First-principles data

With SevenNet-l3i5 (machine-learned potential), we obtain for Ca2AsF (Pmmn) an average volume per atom of 23.0 Å3/atom.
Calculations on CdGa2O4 (P-42m) with r2SCAN+D4 yield an ε(0) of 7.5.